{"compound": "van der Waals bilayer of MoSSe in AbA BcB registry with the Se sides of its two Se-Mo-S layers facing each other", "system": "+2% in-plane biaxial strain, sites labeled bottom to top, uppercase for anions and lowercase for cations", "method": "r²SCAN+rVV10", "remark": "not checked against measurements", "areal density of electrons transferred from the bottom to the top layer [×10¹² cm⁻²]": 1.30}
{"compound": "unmodified rhodium (111)", "system": "ordered monolayer of the phosphonic acid C11H25O4P (R-PO(OH)2 → RPO3H* + ½ H2, R = 11-hydroxyundecyl), areal density 3.22 nm⁻², 1-molecule supercell", "method": "optB88-vdW on rev-vdW-DF2 geometries", "remark": "this kind of calculation missed its lab check; such changes were mostly too negative; noisy by about 0.05 eV", "work function shift relative to the uncoated surface [eV]": -0.94}
{"compound": "free-standing (100) slab of tetragonal (P42/nmc) HfO2 with 8 cation layers", "system": "hkl in the 3.6 × 3.6 × 5.2 Å cell setting, O → 2 F substitution at a coverage of 1 per 37 Å² on each surface", "method": "r²SCAN+rVV10", "remark": "not checked against measurements; it may have no barrier to the lower form; only metastable", "mean interplanar spacing of cation planes 1 and 2 over both film surfaces, indexed from each surface inwards [Å]": 1.475, "mean interplanar spacing of cation planes 2 and 3 over both film surfaces, indexed from each surface inwards [Å]": 1.999, "mean interplanar spacing of cation planes 3 and 4 over both film surfaces, indexed from each surface inwards [Å]": 1.667, "mean interplanar spacing of cation planes 4 and 5 over both film surfaces, indexed from each surface inwards [Å]": 1.887}
{"compound": "F on O's site in amorphous In-Ga-Zn oxide (In:Ga:Zn = 3:1:2)", "system": "at an O site originally bonded to Ga at 1.90 Å, In at 2.04 Å, In at 2.20 Å", "method": "r²SCAN", "remark": "a learned potential made the glass; not checked against measurements; one site in one model", "Fermi level, counted upwards from the conduction band minimum, at which the ion takes two electrons and parts into a neutral O vacancy and a distant ion (charge +1) [eV]": 0.87}